Simulation summary

When orthorhombic Ba4ZrSnTi2O12 [Pmm2] is calculated with r2SCAN (remark: doubtful: it includes the strain energy of another functional's geometry), the energy of mixing ΔE_mix (reference states: Ba2SnTiO6 and Ba2ZrTiO6, both in space group Amm2) is -9.275 meV atom⁻¹.